Simulation summary

DFT-HSE06 run on Mo2NbV6, (001) thin film, thickness: approx. 9 Å, indexing: ordered cell, substitution: Ta for outermost V finished: computed band gap = 0.00 eV
DFT-r2SCAN run on SbScSr(100) (P4/nmm), d_slab = 9.0 Å finished: specific surface energy = 0.81 J m-2
HISS run on GeNi4SiSr2(10-10) (P-3m1), d_slab = 3.5 Å finished: computed band gap = 0.00 eV
HSE06+D3 run on scandium oxide chloride (ScOCl) (Pmmn), isolated sheet, 2-layer finished: ionization potential = 9.31 eV
r2SCAN+D3(BJ)-ATM run on Pt4Si3Sr2 (I-4m2) finished: average DOS within approximately ±0.2 eV of the Fermi level = 0.564 states/eV per atom
OFR2 run on AgAu2InSb (P3m1), neutral point defect Sb(In), 30 atoms per supercell, pure elements as reference (remark: doubtful: it includes the strain energy of another functional's geometry) finished: defect formation enthalpy ΔHf = 0.53 eV
DFT-r2SCAN run on BiS2Sc4Te (Pmmm) finished: formation energy = -1.40 eV per atom
r2SCAN+SOC run on La6As3TeSe2 (P-1) finished: average DOS within approximately ±0.4 eV of the Fermi level = 0.408 states/eV per atom
DFT-PBEsol run on Co2MgNb, (110) thin film, thickness ~9 Å, Ni replacing the outermost Co atoms finished: average DOS within approximately ±0.2 eV of the Fermi level = 0.744 states/eV per atom, electron spin polarization in an energy window around EF = 12.72 %, maximum site-projected spin moment = 0.502 μ_B
rev-vdW-DF2 run on AgH4WNS4 (I-4), P substituting for N, 1 in 4 finished: computed largest energy gap near the Fermi level = 1.626 eV, computed HOMO-LUMO gap = 1.626 eV
RPA@r2SCAN run on B4AsP3 (P-43m) finished: energy relative to the composition-weighted average of BP and BAs in their F-43m forms = 17.26 meV/atom
DFT-HSE06 run on Mg2Se5Zn3 (I-4m2) finished: computed band gap = 2.74 eV
DFT-HSE06 run on beta-NaFeO2-type magnesium tin nitride(100), d_slab = 8.9 Å finished: ionization potential = 5.33 eV
PET-OMat-S (machine-learned potential) run on BaLaAgS3 (P21/m), neutral S vacancy (6-fold site), 24-atom cell, from the pure elements finished: defect formation enthalpy ΔHf = 3.28 eV
DFT-HSE06 run on delafossite YCuO2 (R-3m), H substituting for O, 1 in 14 finished: computed largest energy gap near the Fermi level = 3.401 eV, computed HOMO-LUMO gap = 0.000 eV [expt.: undoped YCuO2 (phase not stated): optical gap 3.5 eV]
DFT-r2SCAN run on beta′-AgCd, point defect Li(Ag), dopant: Li, 6.25% finished: cell length a = 3.346 Å, mean dopant-site bond length (CN = 8) = 2.888 Å, relative change in mean atomic volume = -0.478 %